DFT results

Crystal; Space group; System; Method; Seebeck coefficient at 600 K and a carrier concentration of 1e+18 cm⁻³ [uV/K]; Seebeck coefficient at 600 K and a carrier concentration of 1e+19 cm⁻³ [uV/K]; Seebeck coefficient at 600 K and a carrier concentration of 1e+20 cm⁻³ [uV/K]; Seebeck coefficient at 600 K and a carrier concentration of 1e+21 cm⁻³ [uV/K]
TaO2F (tantalum dioxyfluoride); Imma, No. 74; holes; HSE06+SOC; 761; 562; 364; 170